{"formula": "Li3NbO3", "sg": "P-6m2", "xc": "r2SCAN meta-GGA", "calculated least direct gap [eV]": 1.28}